Relaxed structures from a DFT study of Si on In's site next to a vacancy of In in InGaAs2 (P-4m2)

They can include metastable forms and reference structures, such as a clean host or a free molecule. Learned potentials proposed many of the starting structures, and made any amorphous part.

A periodic cell (As128Ga64In62Si, net moment 2 μB), relaxed in r2SCAN:
255
Lattice="-16.6121 0 11.8449 16.6121 0 11.8449 0 16.6121 -11.8449" pbc="T T T"
As 0.031 14.556 -10.249
Ga -2.058 14.54 -8.896
As 2.107 16.541 -7.583
As -2.073 16.607 -7.522
In 0.035 16.583 -5.963
In 4.154 16.6 -5.951
In -4.158 12.463 -5.921
In 0.004 12.459 -5.931
In -8.327 16.588 -5.892
In -4.154 16.604 -5.921
As 0.009 6.236 -4.346
As -4.166 10.384 -4.322
As -0.001 10.38 -4.331
As 4.154 10.38 -4.324
As -4.184 14.534 -4.312
As -0.007 14.532 -4.326
As 4.154 14.531 -4.332
As 8.315 14.532 -4.326
As -8.387 14.531 -4.245
Ga -6.245 10.385 -2.953
Ga -2.082 10.378 -2.966
Ga 2.075 10.375 -2.963
Ga -2.094 14.531 -2.964
Ga 2.076 14.527 -2.968
Ga 6.232 14.527 -2.968
Ga -6.273 14.543 -2.947
Ga -10.491 14.632 -2.851
As -2.074 8.3 -1.603
As 2.077 8.296 -1.604
As -6.285 12.459 -1.589
As -2.1 12.453 -1.6
As 2.07 12.452 -1.6
As 6.237 12.452 -1.6
As -2.117 16.605 -1.596
As 2.067 16.603 -1.6
As 6.241 16.603 -1.6
As 10.424 16.605 -1.596
In -4.142 4.146 -0.005
In 0.022 4.14 -0.005
In -8.294 8.302 0.001
In -4.146 8.301 0.004
In 0.003 8.297 -0.003
In 4.154 8.27 -0.005
In 4.154 12.444 -0.007
In -8.359 12.476 0.029
In -4.186 12.457 -0.002
In -0.013 12.453 -0.006
In 8.321 12.453 -0.006
In -4.217 16.607 -0.003
In -0.023 16.604 -0.007
In 8.33 16.604 -0.007
In 12.524 16.607 -0.003
Si -12.458 12.528 0.068
As -12.458 14.597 1.271
As -12.458 10.542 1.462
As 4.153 1.988 1.551
As -4.15 2.069 1.599
As 0.014 2.06 1.589
As -8.297 6.225 1.593
As -4.143 6.223 1.603
As 0.004 6.22 1.596
As 4.154 6.175 1.588
As 8.303 6.22 1.596
As -8.292 10.382 1.594
As -4.143 10.382 1.603
As 0.001 10.376 1.595
As 4.154 10.359 1.593
As 8.306 10.376 1.595
As 12.45 10.383 1.603
As -4.161 14.532 1.599
As -0.005 14.529 1.594
As 4.154 14.528 1.59
As 8.312 14.529 1.594
As 12.469 14.532 1.6
As -8.335 14.556 1.596
Ga -14.422 14.464 2.835
Ga -10.495 14.463 2.835
Ga 2.098 2.026 2.935
Ga -10.38 10.432 2.923
Ga -6.246 14.54 2.949
Ga -2.066 2.064 2.95
Ga -6.223 6.221 2.963
Ga -2.064 6.228 2.97
Ga 2.08 6.204 2.958
Ga 6.227 6.204 2.958
Ga 10.371 6.228 2.97
Ga -6.217 10.382 2.966
Ga -2.063 10.384 2.974
Ga 2.078 10.371 2.956
Ga 6.229 10.371 2.956
Ga 10.371 10.384 2.974
Ga 14.525 10.382 2.966
Ga -2.076 14.531 2.965
Ga 2.077 14.533 2.954
Ga 6.231 14.532 2.954
Ga 10.384 14.531 2.965
As -6.233 4.141 4.327
As -2.072 4.142 4.321
As 2.089 4.121 4.311
As 6.219 4.121 4.311
As -10.404 8.337 4.277
As -6.225 8.302 4.322
As -2.059 8.31 4.341
As 2.08 8.293 4.322
As 6.227 8.293 4.322
As 10.367 8.31 4.341
As -14.528 12.466 4.313
As -10.389 12.466 4.313
As -6.227 12.464 4.321
As -2.056 12.463 4.345
As 2.076 12.452 4.318
As 6.231 12.452 4.318
As 10.363 12.463 4.345
As 14.535 12.464 4.321
As -10.411 16.541 4.262
As -6.232 16.607 4.323
As -2.062 16.597 4.34
As 2.077 16.606 4.319
As 6.23 16.606 4.319
As 10.369 16.597 4.34
In -8.317 4.138 5.926
In -4.153 4.141 5.921
In 0.007 4.135 5.914
In 4.154 4.14 5.92
In 8.301 4.135 5.914
In -12.458 8.313 5.909
In -8.323 8.317 5.894
In -4.148 8.304 5.926
In 0.022 8.324 5.95
In 4.154 8.297 5.923
In 8.285 8.324 5.95
In 12.456 8.305 5.926
In -12.458 12.449 5.916
In -8.308 12.459 5.914
In -4.147 12.463 5.924
In 4.154 12.456 5.912
In -8.34 16.583 5.882
In -4.151 16.604 5.924
In 0.028 12.477 5.956
In 8.279 12.477 5.956
In 0.022 16.588 5.953
As 0.004 2.048 7.502
As 8.303 2.048 7.502
As -12.459 2.099 7.49
As -8.331 2.062 7.533
As -4.167 2.066 7.525
As 4.154 2.058 7.512
As 12.474 2.066 7.525
As -12.458 6.235 7.502
As -8.314 6.236 7.499
As -4.155 6.222 7.517
As 0.002 6.221 7.515
As 4.154 6.22 7.521
As 8.306 6.221 7.515
As 12.462 6.222 7.517
As -8.304 10.38 7.514
As -4.139 10.384 7.523
As 4.154 10.383 7.522
As -4.121 14.534 7.533
As 4.154 14.528 7.506
As 0.046 10.408 7.57
As 8.261 10.408 7.57
As 0.083 14.531 7.6
Ga -14.498 2.01 8.908
Ga -10.419 2.01 8.908
Ga -6.255 2.065 8.887
Ga -2.08 2.06 8.872
Ga 2.075 2.063 8.874
Ga 6.232 2.063 8.874
Ga 10.388 2.06 8.872
Ga -14.532 6.222 8.872
Ga -10.385 6.222 8.872
Ga -6.238 6.224 8.873
Ga -2.08 6.219 8.881
Ga 2.074 6.215 8.878
Ga 6.233 6.215 8.879
Ga 10.387 6.219 8.88
Ga 14.546 6.224 8.873
Ga -10.38 10.375 8.882
Ga -6.223 10.377 8.879
Ga -2.06 10.385 8.892
Ga 2.133 10.395 8.945
Ga 6.174 10.395 8.945
Ga -6.211 14.531 8.881
Ga -2.031 14.544 8.898
Ga 2.186 14.632 8.994
As -14.534 4.14 10.217
As -10.383 4.14 10.217
As -6.243 4.149 10.243
As -2.081 4.14 10.239
As 2.075 4.142 10.242
As 6.232 4.142 10.242
As 10.388 4.14 10.239
As 14.55 4.149 10.243
As -10.382 8.296 10.241
As -6.23 8.3 10.242
As -2.081 8.3 10.243
As 2.07 8.292 10.25
As 6.237 8.292 10.25
As 10.388 8.3 10.243
As -6.205 12.453 10.245
As -6.332 0 10.268
As -2.019 12.459 10.256
As -14.176 0.052 10.383
As -10.74 0.052 10.383
As 2.26 12.481 10.397
As 6.048 12.481 10.398
In -16.412 0.001 11.809
In -8.505 0.001 11.809
In 4.154 0 11.839
In -12.459 4.076 11.81
In -8.327 4.14 11.84
In -4.162 4.146 11.84
In -0.005 4.145 11.839
In 8.313 4.145 11.84
In 4.154 4.173 11.841
In -8.308 8.297 11.842
In -4.159 8.301 11.849
In -0.01 8.303 11.845
In 4.154 8.345 11.821
In -4.118 12.457 11.843
In 0.054 12.476 11.874
As -8.319 2.06 13.434
As -4.155 2.069 13.444
As -0.004 2.068 13.438
As 4.154 2.085 13.436
As 8.311 2.068 13.438
As -4.161 6.223 13.448
As -0.008 6.225 13.437
As 4.154 6.269 13.431
As -0.013 10.382 13.439
Ga -10.402 2.026 14.78
Ga -6.239 2.064 14.795
Ga -2.073 2.062 14.812
Ga 2.074 2.073 14.8
Ga 6.233 2.073 14.8
Ga 10.381 2.062 14.812
Ga -2.081 6.221 14.807
Ga 2.073 6.239 14.792
Ga 6.234 6.239 14.792
Ga 2.075 10.433 14.768
As 2.074 4.16 16.15
As 6.233 4.16 16.15
As 2.099 8.337 16.122
As -6.232 4.142 16.166
As -2.072 4.141 16.171
As -2.08 8.302 16.167
In 4.154 4.161 17.743
In 0.018 8.317 17.739
In 4.154 0.009 17.767
In -4.151 4.141 17.766
In 0.013 4.138 17.771
As 0.026 2.062 19.377
Ga -2.05 2.065 20.731
As -1.973 0 22.112

A periodic cell (As128Ga64In62Si), relaxed in r2SCAN:
255
Lattice="-16.6121 0 11.8449 16.6121 0 11.8449 0 16.6121 -11.8449" pbc="T T T"
As 0.045 14.513 -10.244
Ga -2.053 14.524 -8.892
As -2.075 16.601 -7.521
As 2.09 16.595 -7.529
In 0.054 12.481 -5.963
In -4.149 12.462 -5.919
In -8.334 16.596 -5.893
In -4.158 16.603 -5.917
In 0.008 16.608 -5.927
In 8.297 16.608 -5.927
As -0.001 6.234 -4.325
As -4.175 10.39 -4.315
As 0.002 10.405 -4.341
As 4.153 10.399 -4.335
As -8.389 14.539 -4.252
As -4.191 14.53 -4.307
As -0.009 14.533 -4.324
As 4.153 14.537 -4.321
As 8.314 14.533 -4.324
Ga -2.079 6.232 -2.963
Ga 2.073 6.236 -2.963
Ga -2.084 10.393 -2.969
Ga 2.076 10.391 -2.969
Ga 6.229 10.391 -2.969
Ga -2.098 14.537 -2.96
Ga 2.072 14.545 -2.96
Ga 6.233 14.545 -2.96
Ga -6.284 14.523 -2.939
As -2.085 8.313 -1.604
As 2.073 8.312 -1.601
As -6.376 12.453 -1.568
As -2.134 12.462 -1.594
As 2.062 12.465 -1.598
As 6.244 12.465 -1.598
As -6.288 16.608 -1.585
As -14.35 16.595 -1.45
As -10.57 16.595 -1.45
In -0.012 4.147 0.002
In -4.161 4.154 0.006
In -4.167 8.308 -0.002
In -0.008 8.307 -0.006
In 4.153 8.282 -0.005
In -8.561 12.441 0
In -4.242 12.458 0.003
In -0.032 12.463 -0.005
In 4.153 12.456 -0.003
In 8.337 12.463 -0.005
In -16.554 16.589 0.028
In -8.365 16.589 0.028
Si -12.46 16.553 0.075
As -12.46 14.476 1.254
As -12.459 10.741 1.412
As -4.161 2.073 1.606
As -0.012 2.069 1.597
As -8.319 6.244 1.6
As -4.164 6.233 1.607
As -0.011 6.227 1.591
As 4.153 6.188 1.588
As 8.316 6.227 1.591
As -8.374 10.383 1.611
As -4.172 10.385 1.603
As -0.012 10.385 1.592
As 4.153 10.37 1.59
As 8.317 10.385 1.592
As 12.478 10.385 1.603
As -8.352 14.514 1.601
As -4.169 14.535 1.602
As -0.01 14.54 1.592
As 4.153 14.542 1.588
As 8.315 14.54 1.592
As 12.474 14.534 1.602
Ga 2.076 2.019 2.929
Ga 2.069 6.21 2.944
Ga 6.236 6.21 2.944
Ga -14.386 10.384 2.898
Ga -10.534 10.384 2.899
Ga -6.268 10.391 2.946
Ga -14.407 14.587 2.85
Ga -10.513 14.587 2.85
Ga -6.242 2.075 2.974
Ga -2.086 2.072 2.969
Ga -10.399 6.248 2.97
Ga -6.249 6.23 2.968
Ga -2.082 6.233 2.965
Ga 10.387 6.233 2.965
Ga -2.082 10.391 2.968
Ga 2.071 10.379 2.953
Ga 6.234 10.379 2.953
Ga 10.387 10.391 2.968
Ga -6.254 14.524 2.953
Ga -2.079 14.537 2.966
Ga 2.074 14.536 2.952
Ga 6.231 14.536 2.952
Ga 10.384 14.537 2.966
As -6.248 4.148 4.342
As 2.098 4.117 4.28
As 6.207 4.117 4.28
As -2.078 4.153 4.327
As -10.398 8.327 4.318
As -6.241 8.316 4.322
As -2.074 8.315 4.331
As 2.068 8.29 4.299
As 6.238 8.29 4.299
As 10.379 8.315 4.331
As -14.497 12.497 4.25
As -10.422 12.497 4.25
As -6.245 12.458 4.325
As -2.067 12.469 4.341
As 2.073 12.46 4.313
As 6.232 12.46 4.313
As 10.372 12.469 4.341
As 14.55 12.458 4.325
As -10.396 16.595 4.316
As -6.232 16.601 4.324
As -2.06 16.606 4.344
As 10.365 16.606 4.344
In 4.153 0.009 5.929
In 0.019 4.143 5.902
In 4.153 4.143 5.913
In 8.286 4.143 5.902
In -12.46 4.164 5.923
In -4.159 4.152 5.925
In 12.464 4.152 5.925
In -16.595 8.316 5.915
In -12.46 8.305 5.926
In -8.324 8.316 5.915
In -4.158 8.315 5.922
In 0.015 8.317 5.933
In 4.153 8.275 5.882
In 8.29 8.318 5.933
In 12.463 8.315 5.922
In 4.153 12.45 5.914
In -12.46 12.477 5.895
In -8.361 12.481 5.881
In -4.158 12.462 5.926
In -4.149 16.603 5.928
In -8.33 4.133 5.951
In 0.022 12.478 5.954
In 8.283 12.478 5.954
In 0.027 16.596 5.952
As -12.46 2.079 7.52
As -4.166 2.072 7.524
As 0 2.076 7.517
As 4.153 2.08 7.528
As 8.305 2.076 7.517
As 12.471 2.072 7.524
As -12.46 6.233 7.531
As -8.306 6.234 7.52
As -4.152 6.233 7.517
As 0.015 6.224 7.51
As 4.153 6.221 7.506
As 8.29 6.224 7.51
As 12.457 6.233 7.517
As 4.152 10.345 7.462
As -8.309 10.405 7.504
As -4.132 10.39 7.53
As 0.037 10.397 7.542
As 8.268 10.397 7.542
As -4.116 14.53 7.537
As 4.152 14.564 7.468
As -8.351 2.049 7.571
As 0.082 14.54 7.593
Ga -14.479 2.063 8.943
Ga -10.44 2.063 8.943
Ga -6.246 2.069 8.892
Ga -2.083 2.08 8.881
Ga 2.074 2.088 8.889
Ga 6.231 2.088 8.889
Ga 10.388 2.08 8.881
Ga -10.38 6.236 8.882
Ga -6.228 6.232 8.882
Ga -2.067 6.232 8.873
Ga 2.088 6.249 8.89
Ga 6.217 6.249 8.89
Ga 10.372 6.232 8.873
Ga -6.223 10.393 8.875
Ga -2.04 10.387 8.897
Ga 2.142 10.415 8.909
Ga 6.163 10.415 8.909
Ga 10.345 10.387 8.897
Ga -6.209 14.537 8.885
Ga -2.023 14.523 8.906
Ga 2.2 14.464 8.966
Ga 6.105 14.464 8.966
As -2.102 0.003 10.247
As 2.069 0.008 10.249
As 6.236 0.008 10.249
As 10.407 0.003 10.247
As -6.223 4.152 10.246
As -2.074 4.158 10.244
As 2.079 4.166 10.247
As 6.226 4.166 10.247
As 10.379 4.158 10.244
As 14.528 4.152 10.246
As -10.38 8.312 10.244
As -6.222 8.313 10.241
As -2.058 8.303 10.247
As 10.363 8.303 10.247
As -14.544 4.161 10.253
As -10.375 4.161 10.253
As 2.12 8.318 10.251
As 6.185 8.318 10.252
As 2.481 12.426 10.331
As 5.825 12.426 10.331
As -6.173 12.462 10.251
As -1.931 12.453 10.277
As -2.019 16.608 10.26
In -4.188 -0.001 11.846
In -0.016 0.008 11.84
In 4.153 0.02 11.844
In 8.321 0.008 11.84
In 12.493 -0.001 11.846
In -12.46 4.115 11.823
In -8.295 4.147 11.847
In 0.003 4.17 11.846
In 8.302 4.17 11.846
In -8.299 8.307 11.839
In -4.14 8.308 11.843
In 0.035 8.324 11.837
In 8.27 8.324 11.837
In 0.254 12.441 11.845
In -4.065 12.458 11.848
In -4.146 4.154 11.851
In 4.153 4.205 11.852
In 4.152 8.486 11.947
As -12.46 1.924 13.311
As -8.295 2.069 13.442
As -0.002 2.085 13.438
As 4.153 2.104 13.435
As 8.308 2.085 13.438
As 0.012 6.244 13.445
As 4.152 6.293 13.435
As -4.146 2.073 13.451
As -4.143 6.233 13.452
As 0.067 10.383 13.455
Ga -10.383 2.019 14.774
Ga -6.221 2.072 14.814
Ga -2.065 2.075 14.819
Ga 2.076 2.089 14.797
Ga 6.229 2.089 14.797
Ga -2.058 6.23 14.813
Ga 2.092 6.248 14.815
Ga -2.039 10.391 14.791
As 2.069 0.007 16.152
As 6.236 0.007 16.152
As -2.059 4.148 16.187
As -6.229 4.153 16.171
As 2.077 4.157 16.17
As 6.228 4.157 16.17
As -2.066 8.316 16.166
As 2.091 8.328 16.163
In 4.153 0.025 17.732
In 0.023 4.133 17.796
As 0.044 2.049 19.415
Ga -2.061 2.068 20.737

A periodic cell (As128Ga64In62Si), relaxed in HSE06:
255
Lattice="-16.6389 0 11.8529 16.6389 0 11.8529 0 16.6389 -11.8529" pbc="T T T"
As 0.07 14.547 -10.248
As -2.078 16.619 -7.52
As 2.093 16.626 -7.513
In 0.052 12.499 -5.963
In 0.012 8.329 -5.926
In -4.161 12.478 -5.923
In -4.17 16.619 -5.921
In 0.003 16.63 -5.923
In 8.316 16.63 -5.923
As -0.005 6.239 -4.33
As -4.203 10.408 -4.316
As -0.008 10.421 -4.341
As 4.159 10.415 -4.334
As -4.218 14.546 -4.308
As -0.019 14.551 -4.324
As 4.159 14.555 -4.321
As 8.338 14.552 -4.324
As -8.434 14.547 -4.243
Ga 2.073 6.242 -2.963
Ga -2.103 10.409 -2.971
Ga 2.074 10.406 -2.97
Ga -2.117 14.554 -2.961
Ga 2.071 14.564 -2.961
Ga 6.248 14.564 -2.961
Ga -6.318 14.536 -2.932
As -2.096 8.323 -1.602
As 2.073 8.322 -1.598
As -2.169 12.479 -1.584
As 2.055 12.481 -1.591
As 6.263 12.481 -1.591
As -6.304 16.629 -1.581
As -6.468 12.469 -1.546
As -14.36 16.622 -1.448
As -10.599 16.622 -1.448
In -0.016 4.146 0
In -4.168 4.158 0.01
In -4.179 8.321 -0.001
In -0.014 8.317 -0.011
In 4.159 8.291 -0.011
In -8.671 12.456 0.044
In -4.293 12.474 -0.001
In -0.051 12.48 -0.013
In 4.159 12.473 -0.013
In 8.37 12.48 -0.013
In -16.573 16.616 0.021
In -8.386 16.616 0.021
In -4.199 16.634 0.003
In 12.518 16.634 0.003
Si -12.48 16.588 0.085
As -12.48 14.517 1.275
As -12.48 10.732 1.434
As -4.168 2.072 1.606
As -0.01 2.066 1.595
As -4.17 6.242 1.605
As -0.017 6.231 1.581
As 4.159 6.195 1.581
As 8.335 6.231 1.581
As -8.334 6.254 1.598
As -8.412 10.381 1.617
As -4.186 10.401 1.6
As -0.018 10.399 1.582
As 4.159 10.384 1.577
As 8.337 10.399 1.582
As 12.504 10.401 1.6
As -8.39 14.547 1.605
As -4.182 14.552 1.598
As -0.017 14.56 1.581
As 4.159 14.561 1.576
As 8.335 14.56 1.581
As 12.501 14.552 1.598
Ga 2.078 2.02 2.938
Ga 2.067 6.212 2.935
Ga 6.252 6.212 2.935
Ga -14.4 10.388 2.923
Ga -10.559 10.388 2.923
Ga -6.282 10.412 2.946
Ga 2.072 10.392 2.938
Ga 6.247 10.392 2.938
Ga -14.422 14.615 2.875
Ga -10.537 14.615 2.875
Ga 2.074 14.557 2.938
Ga 6.244 14.557 2.938
Ga -6.254 2.073 2.98
Ga -2.089 2.069 2.972
Ga -6.259 6.242 2.971
Ga -2.085 6.243 2.97
Ga 10.403 6.243 2.97
Ga -10.414 6.255 2.978
Ga -2.087 10.408 2.969
Ga 10.406 10.408 2.969
Ga -6.267 14.537 2.955
Ga 14.586 14.537 2.955
Ga -2.084 14.554 2.968
Ga 10.403 14.554 2.968
As 2.098 4.123 4.288
As 6.22 4.123 4.288
As -6.257 4.153 4.348
As -2.082 4.155 4.334
As -10.415 8.331 4.344
As -6.251 8.333 4.331
As -2.069 8.33 4.344
As 2.061 8.297 4.288
As 6.257 8.297 4.288
As 10.388 8.33 4.344
As -14.521 12.514 4.27
As -10.438 12.514 4.27
As -6.254 12.475 4.339
As 2.071 12.477 4.304
As 6.247 12.477 4.304
As 14.572 12.475 4.339
As -10.413 16.626 4.34
As -6.243 16.619 4.333
As -2.064 12.485 4.353
As 10.382 12.485 4.353
As -2.055 16.624 4.357
As 10.374 16.624 4.357
In 4.159 8.248 5.84
In 4.159 0.006 5.947
In 0.017 4.148 5.906
In 4.159 4.14 5.913
In 8.301 4.148 5.906
In -12.48 4.176 5.924
In -4.166 4.156 5.929
In -12.48 8.316 5.944
In -8.332 8.329 5.927
In -4.16 8.333 5.925
In 0.025 8.336 5.943
In 8.294 8.336 5.943
In 12.478 8.333 5.925
In -12.48 12.493 5.905
In -8.373 12.499 5.89
In -4.159 12.478 5.93
In 4.159 12.468 5.881
In -4.15 16.619 5.932
In -8.34 4.137 5.955
In 0.033 12.492 5.954
In 8.286 12.492 5.954
In 0.039 16.611 5.964
In 8.28 16.611 5.964
As 4.159 10.333 7.389
As 4.159 14.612 7.397
As -12.48 2.084 7.513
As -4.174 2.069 7.521
As -0.004 2.08 7.52
As 4.159 2.084 7.535
As 8.322 2.08 7.52
As 12.492 2.069 7.521
As -12.48 6.237 7.538
As -8.316 6.239 7.523
As -4.158 6.244 7.515
As 0.016 6.235 7.509
As 4.159 6.224 7.499
As 8.303 6.235 7.509
As 12.476 6.244 7.514
As -8.312 10.421 7.512
As -4.118 10.408 7.537
As -4.103 14.546 7.545
As -8.364 2.047 7.57
As 0.073 10.421 7.559
As 8.246 10.421 7.559
As 0.114 14.546 7.61
Ga -14.502 2.067 8.943
Ga -10.458 2.067 8.943
Ga -6.255 2.066 8.897
Ga -2.09 2.081 8.888
Ga 2.075 2.09 8.897
Ga 6.244 2.09 8.897
Ga 10.408 2.081 8.888
Ga -10.393 6.243 8.89
Ga -6.234 6.238 8.889
Ga -2.071 6.242 8.878
Ga 10.389 6.242 8.878
Ga 14.552 6.238 8.889
Ga 2.093 6.255 8.892
Ga 6.226 6.255 8.891
Ga -10.395 10.406 8.883
Ga -6.217 10.41 8.882
Ga -2.018 10.406 8.908
Ga 2.209 10.401 8.889
Ga 6.11 10.401 8.889
Ga 10.336 10.406 8.908
Ga -2.002 14.536 8.921
Ga 2.265 14.509 8.946
Ga 6.054 14.509 8.946
Ga -6.203 14.554 8.892
As -2.113 0 10.257
As 2.07 0.007 10.26
As 6.249 0.007 10.26
As 10.432 0 10.257
As -14.569 4.162 10.265
As -10.391 4.162 10.265
As -6.229 4.152 10.257
As -2.081 4.165 10.254
As 2.081 4.173 10.259
As 6.237 4.173 10.259
As 10.4 4.165 10.254
As 14.548 4.152 10.257
As -10.393 8.322 10.255
As -6.224 8.323 10.252
As -2.056 8.317 10.259
As 2.139 8.326 10.266
As 6.18 8.326 10.266
As 10.374 8.317 10.259
As 2.717 12.443 10.302
As 5.602 12.443 10.302
As -6.151 12.479 10.268
As -1.852 12.469 10.307
As -2.017 16.629 10.272
In -0.021 0.006 11.844
In 4.159 0.017 11.847
In 8.339 0.006 11.844
In -12.48 4.119 11.83
In -8.307 8.317 11.842
In 0.042 8.331 11.837
In 8.277 8.331 11.837
In -8.304 4.146 11.853
In -4.153 4.158 11.863
In -0.001 4.179 11.852
In 4.159 4.206 11.859
In 8.319 4.179 11.852
In -4.142 8.321 11.852
In -4.027 12.474 11.852
In 0.351 12.456 11.897
In 4.159 8.479 11.973
As -12.48 1.929 13.324
As -8.311 2.066 13.448
As -0.008 2.089 13.436
As 4.159 2.102 13.438
As 8.327 2.089 13.436
As -4.152 2.072 13.459
As -4.15 6.242 13.458
As 0.014 6.254 13.451
As 4.159 6.287 13.451
As 0.091 10.381 13.47
Ga -10.398 2.02 14.791
Ga -6.231 2.068 14.825
Ga -2.066 2.073 14.833
Ga 2.073 2.095 14.797
Ga 6.246 2.095 14.797
Ga -2.061 6.242 14.824
Ga 2.094 6.255 14.831
Ga -2.039 10.412 14.799
As 2.062 0.008 16.149
As 6.257 0.008 16.149
As -6.239 4.155 16.186
As -2.063 4.153 16.201
As 2.078 4.159 16.186
As 6.241 4.159 16.186
As -2.069 8.333 16.183
As 2.094 8.331 16.196
In 4.159 0.06 17.699
In 0.02 4.137 17.808
In -4.155 4.156 17.782
As 0.043 2.047 19.423
Ga -2.065 2.066 20.75
